1. gaseous BMe2(NC4H8), name: dimethyl(pyrrolidino)borane: binary-encounter-Bethe (BEB) theory on G0W0 levels//ωB97X-D3(BJ) (remark: not checked against measurements) total electron-impact ionization cross section at 70 eV 21.8 Å², total electron-impact ionization cross section at 100 eV 21.2 Å², total electron-impact ionization cross section at 200 eV 16.6 Å², total electron-impact ionization cross section at 500 eV 9.68 Å², total electron-impact ionization cross section at 1000 eV 5.85 Å²
2. zero-bias junction of FE ZrO2(001) (Pca2_1) with Ta-terminated TaN(111) on both sides, tFE = 8 cation layers, B1-TaN strained to the FE lattice, abrupt monodomain model, P vs. cubic fluorite: LDA on r²SCAN+rVV10 geometries (remark: the same calculation in HSE06 missed its lab check; an electrode reconstructed) n-type SBH (polarization into the interface) 1.32 eV